HSE gives CaPd2PSb in I4mm, No. 107 a DOS within ~0.2 eV of E_F of 0.299 states/eV per atom.
LDA+SOC gives BaSrMg2 in P4/mmm a DOS within ~0.2 eV of E_F of 0.868 states/eV per atom and an average Fermi velocity of 3.896 10⁵ m/s.
GGA-PBEsol gives NiAuAgIn2 in P3m1, No. 156 a DOS within ~0.2 eV of E_F of 0.472 states/eV per atom, a VRH shear modulus G of 25.27 GPa, a Hill-averaged Young's modulus of 70.18 GPa, an elastic stiffness c11 of 143.5 GPa, an elastic stiffness c12 of 104.0 GPa and an elastic stiffness c13 of 69.34 GPa.
GGA-PBEsol predicts that Mn2CoAl in P4mm, No. 99 (remark: doubtful) has a DOS within ~0.2 eV of E_F of 0.346 states/eV per atom, an average Fermi velocity of 1.866 10⁵ m/s, an electron spin polarization in an energy window around E_F of 76.44 %, a VRH shear modulus G of 124.4 GPa, a Hill-averaged Young's modulus of 307.0 GPa and an elastic stiffness c11 of 313.9 GPa.